Simulation summary

When the transition state of the gas-phase reaction CoCp(CO)2 + SiF(OSiH3)3 → CoF(CO)2 + Si(OSiH3)3(cyclo[CHCHCHCHCH]) (singlet path, step 1 of 2; second reactant: a molecular model of a fluoride; surface modeled: silica) is calculated with ωB97X-D3(BJ) (remark: another of the model's groups binds in the highest saddle, which may lie too low), the magnitude of the imaginary frequency is 43 cm-1 and the total Hirshfeld charge on the first reactant's atoms is 0.46 e.

We ran B3LYP-D4/C-PCM on the first transition state in the aqueous cleavage of the Ti-O bond of TiF3-OTi(OH)3 (a cluster model of TiO2) by F⁻ (3 further explicit waters, etchant at 1 mol/L, a path on which the metal first binds the new group; at this point: Ti-F forms and H transfer) and found that its magnitude of the imaginary frequency is 215 cm-1 and its Ti-F distance (forming bond) is 2.493 Å.

We ran ωB97X-D3(BJ) on the transition state of the gas-phase abstraction TiCpCl3 + GeH3 → TiCpCl2 + GeH3Cl (doublet path) and found that its magnitude of the imaginary frequency is 331 cm-1, its Ti-Ge distance (additional bond between the two reactants) is 4.09 Å, its Ti-Ge Mayer bond order (additional bond between the two reactants) is 0.14, its Cl-Ge distance (additional bond between the two reactants) is 3.08 Å, its Cl-Ge Mayer bond order (additional bond between the two reactants) is 0.12 and its total Hirshfeld charge on the first reactant's atoms is -0.01 e.

When the transition structure for formation of CoHCl and SiHCl3 via gas-phase ligand exchange of CoCl2 with SiH2Cl2 (quartet path) is calculated with ωB97X-D3(BJ), the magnitude of the imaginary frequency is 136 cm-1, the Co-Si distance (additional bond between the two reactants) is 2.57 Å, the Co-Si Mayer bond order (additional bond between the two reactants) is 0.28, the Co-Cl distance (additional bond between the two reactants) is 2.49 Å, the Co-Cl Mayer bond order (additional bond between the two reactants) is 0.35 and the total Hirshfeld charge on the first reactant's atoms is -0.04 e.